Computed values

[DFT (PBE)] LaAgOTe (space group P3m1, no. 156): V/N = 26.3 Å3/atom